{"compound": "rhombohedral LiBiO₃", "space_group": "#167", "system": "+2% biaxial strain in the (0001) plane", "method": "PBE", "atomic volume [Å3/atom]": 12.7}